Calculated properties

formula & space group & case & theory & logarithmic mean energy of the phonons that couple with 0.1 holes per atom in r2SCAN [meV] \\
\hline
Li2Cu4TiWTe8 & I-4m2 & carriers: holes, per-atom: 0.1 & r2SCAN & 5.4 \\
PdKRbP2 & Cmcm & carriers: holes, per-atom: 0.1 & r2SCAN & 7.0 \\
Hg2SiTe4 & I-42m & carriers: holes, per-atom: 0.1 & r2SCAN & 5.6 \\
CdP2 & Pna21 & carriers: holes, per-atom: 0.1 & r2SCAN & 13.9 \\
SiTe2 (silicon ditelluride) & I-42d & carriers: holes, per-atom: 0.1 & r2SCAN & 8.0 \\